{"formula": "RbSrSbCl6", "sg": "P312, #149", "case": "in the RbCaSbCl6 lattice", "xc": "GGA-PBEsol", "calculated E_gap [eV]": 3.49}
{"formula": "Ca2Ga2S5", "sg": "P-3m1, #164", "xc": "r2SCAN+D3(BJ)", "average electron effective mass [m_e]": 0.23}